Simulation summary

## CH2CH adsorbed on Cu(111)
r2SCAN+rVV10//rev-vdW-DF2 results
remark: the same calculation in rev-vdW-DF2 missed its lab check
formation energy (against CH4(g) and H2(g)): 2.80 eV

## Al3Os2 [I4/mmm], hop of a host Os atom into an adjacent Os vacancy, jump distance 3.03 Å, fractional displacement (0, 0, 0.21)
LAK + a wind-force scattering model results
remark: the same calculation in r2SCAN missed its lab check; its sign is often wrong in transition metals
electron-wind coefficient K, the wind's effective charge times the resistivity (negative if pushed along the electron flow) (current along the jump): -232 μΩ cm

## the reaction CH3NCH2* → CH2NCH2* + H* on Si-terminated PtSi(011) (axes b < a < c)
r2SCAN+rVV10//rev-vdW-DF2 results
remark: the same calculation in rev-vdW-DF2 missed its lab check; the barrier may be too low, as DFT didn't follow the whole path
activation barrier from the adsorbed reactant: 1.26 eV
energy of the transition state relative to the gas-phase reactant: -1.03 eV

## Al(111) + 1.2 O/nm² (adsorbed on the bare surface), 0.83 nm² surface cell
r2SCAN+rVV10 results
mean Bader charge before the modification (surface Al bonded to 1 O of the added atoms): 0.01 e
mean Bader charge after the modification (surface Al bonded to 1 O of the added atoms): 0.71 e
mean length of the intact back bonds to Al before the modification (surface Al bonded to 1 O of the added atoms): 2.833 Å
mean length of the intact back bonds to Al after the modification (surface Al bonded to 1 O of the added atoms): 2.861 Å

## amorphous InGaZnO4 of low density (5.24 g/cm³), Zn atom (bonded to 4 O; 3.06 Å from the defect) at an O vacancy holding one H (charge -1; as H on metal; the missing O was bonded to 2 Ga and 1 Zn; nearest metals Ga at 1.8 Å, Ga at 1.9 Å, Zn at 2.4 Å, Zn at 3.1 Å and Zn at 3.3 Å)
HSE06 on r2SCAN geometries results
remark: such values missed their lab check; a learned potential made the glass; metals trap two of the electrons, and in HSE06 such forms are almost never as stable as charge +1
quadrupole coupling C_Q of ⁶⁷Zn: 15.2 MHz

## SiO2 on the polar faces of GaN, Si atom (bonded to 4 O at 1.60 to 1.63 Å; 1.5 Å from the defect's centre; 5.1 Å into the amorphous SiO2 from the interface at the Ga face (0001) of GaN) at an O vacancy (charge +2; 4.4 Å into the amorphous SiO2 from the interface at the Ga face (0001) of GaN) in a stack
HSE06 results
remark: one small model of the interface; includes a wider rearrangement of the stack; atoms move off their sites; the defect has rebonded away from its first site
intrinsic-atomic-orbital (IAO) charge of Si (ground state): 1.86 e

## AlCl3 on Mo(321)
detailed balance with unit sticking on RPBE//rev-vdW-DF2 results
remark: the same calculation in rev-vdW-DF2 missed its lab check on binding energies; some starts fell apart, so it may be short-lived
log10 of the desorption rate constant in s⁻¹ (200 °C): -6.3
log10 of the desorption rate constant in s⁻¹ (300 °C): -2.3
log10 of the desorption rate constant in s⁻¹ (400 °C): 0.4

## 3C-SiC:P (F-43m, 1.56% of Si sites, [P] = 7.6×10²⁰ cm⁻³), neutral dopants arranged periodically, fixed undoped r2SCAN cell, without spin-orbit interaction
HSE06 on r2SCAN geometries results
remark: this method missed its lab check
theoretical change in the band gap (undoped host with as many electrons in jellium): -0.034 eV
optical effective mass (undoped host with as many electrons in jellium): 0.332 m_e
unscreened plasma energy (undoped host with as many electrons in jellium): 1.77 eV

## CuAl2 [I4/mcm], Rh on Cu's site
RPBE results
remark: not checked against measurements
formation energy relative to that of Rh's most stable site (extreme Cu-rich limit, where a native defect costs no energy): 0.00 eV
formation energy relative to that of Rh's most stable site (extreme Al-rich limit, where a native defect costs no energy): 0.00 eV
formation energy relative to that of Rh's most stable site (chemical potentials midway between their two extremes): 0.00 eV

## Li5Ni3N3 [P-62m], (11-20) top surface, current along [0001], single crystal with fully diffuse surfaces
r2SCAN + a Boltzmann size-effect model results
remark: not checked against measurements; its bulk resistivity comes from a calculation that missed its lab check
thin-film resistivity at 295 K (5 nm thick): 1.63 μΩ cm
thin-film resistivity at 295 K (10 nm thick): 1.30 μΩ cm
thin-film resistivity at 295 K (20 nm thick): 1.12 μΩ cm

## clean ruthenium (0001) surface, reaction AlMe2(OiPr) → AlMe(OiPr)* + Me* (AlMe2(OiPr) = isopropoxodimethylaluminium) at a full inhibitor layer of acetic acid (bound by AcOH → C2H3O2* + ½ H2; 7.6 per nm²), less one molecule per cell,, 1.57 nm² supercell
r2SCAN+rVV10 results
remark: not checked against measurements; from a constrained structure, not a true saddle
transition-state energy (relative to the separated reactants): -0.40 eV
activation barrier (from the adsorbed state): 0.77 eV

## interstitial O2 in amorphous InGaZnO_x (In:Ga:Zn = 1:3:6), site bordering a void, geometry at charge 0: spin-triplet O2, both O atoms without metal bonds
HSE06 results
remark: a learned potential made the glass; not checked against measurements, and a related check on crystals missed; one site in one model
effective correlation energy U: 0.00 eV

## tmeda adsorbed on Co/Si-terminated CoSi(100), tmeda: tetramethylethylenediamine
r2SCAN+rVV10//rev-vdW-DF2 results
remark: the same calculation in rev-vdW-DF2 missed its lab check; the slab's lower magnetic state isn't used
adsorption energy (negative if bound): -2.29 eV
formation energy (against CH4(g), NH3(g) and H2(g)): 4.19 eV

## Si(100)-(2×1) with two F atoms per dimer, one at each end, intact adsorbed HfCl4, surface concentration Γ = 0.85 nm⁻²
r2SCAN on r2SCAN+rVV10 geometries results
remark: at best metastable, as a reacted form is lower
shift of the vacuum level by the adsorbate (relative to the adsorbate-free surface): 0.05 eV

## the gas-phase reaction Ru(cyclo[CHCHCHCHN])(EtCp) + SiH(NH2)3 → RuH(cyclo[CHCHCHCHN]) + Si(NH2)3(cyclo[C(CH2CH3)CHCHCHCH]), second reactant: a molecular model of a hydride on nitride; surface modeled: silicon nitride
transition-state theory with Eckart tunneling on ωB97M-V//ωB97X-D3(BJ) results
remark: not checked against measurements; in ωB97M-V at 300 °C it's limited by the products' separation, so only an upper bound; another of the model's groups binds in the highest saddle, which may lie too low
log10 of the reaction probability per collision (100 °C, high-pressure limit): -47.1
log10 of the reaction probability per collision (200 °C, high-pressure limit): -36.9
log10 of the reaction probability per collision (300 °C, high-pressure limit): -30.2
log10 of the reaction probability per collision (400 °C, high-pressure limit): -25.5

## monoclinic ZrO2 [P21/c], Re on Zr's site, net spin 2 μB at charge -1 and 1 μB at charge -2, in a metastable form at charge -2
HSE06 results
remark: one charge is never the lowest (negative U); the host also self-traps holes; such energies were too low in their lab check
vertical emission energy if radiative (hole capture at charge -2): 3.59 eV